First-principles data

binary-encounter-Bethe (BEB) theory on Hartree-Fock orbitals with an ωB97M-V threshold predicts that gaseous Y(OH)(OiPr)2 (name: hydroxodiisopropoxoyttrium) (remark: not checked against measurements) has an electron-impact total ionization cross section (TICS) at 10 eV of 0.163 Å², an electron-impact total ionization cross section (TICS) at 12 eV of 0.780 Å², an electron-impact total ionization cross section (TICS) at 15 eV of 2.76 Å², an electron-impact total ionization cross section (TICS) at 20 eV of 7.97 Å², an electron-impact total ionization cross section (TICS) at 30 eV of 15.9 Å² and an electron-impact total ionization cross section (TICS) at 50 eV of 23.0 Å².